Simulation summary

PtBaSe6 [R-3] by r2SCAN+rVV10 → static dielectric constant 15.8